Computed values

Within r2SCAN + spin-orbit coupling, holes in AgO (space group I4_1/a, No. 88) (remark: The undoped crystal's own electrons and holes change the coefficient by 10 μV/K or more up to 10¹⁹ per cm³ at 300 K, up to 10²⁰ at 600 K and up to 10²¹ at 900 K, and the second set's often at heavier doping and lower temperature too. Those values, of which some even have their sign reversed, hang on the gap, and on giving electrons and holes the same relaxation time. r2SCAN usually makes a gap too narrow. HSE06 gives these bands a gap of 0.89 eV) is found to have a Seebeck coefficient (1e+18 cm⁻³ doping, 300 K) of -10 μV K⁻¹, a Seebeck coefficient (1e+19 cm⁻³ doping, 300 K) of 377 μV K⁻¹, a Seebeck coefficient (1e+20 cm⁻³ doping, 300 K) of 251 μV K⁻¹ and a Seebeck coefficient (1e+21 cm⁻³ doping, 300 K) of 95 μV K⁻¹.
Holes in MoTe2 (space group P-6m2, No. 187) was studied in HSE06 + spin-orbit coupling, where its Seebeck coefficient (1e+18 cm⁻³ doping, 300 K) equals 506 μV K⁻¹, its Seebeck coefficient (1e+19 cm⁻³ doping, 300 K) equals 315 μV K⁻¹, its Seebeck coefficient (1e+20 cm⁻³ doping, 300 K) equals 165 μV K⁻¹ and its Seebeck coefficient (1e+21 cm⁻³ doping, 300 K) equals 48 μV K⁻¹.